r2SCAN+rVV10 predicts that AsH₃ on a Si(100)-(2×1) slab whose dimer atoms each carry one Cl (undissociated, 0.85 molecules/nm²) has a net Bader charge of the adsorbate of 0.01 e and a change in vacuum level on adsorption of 0.00 eV.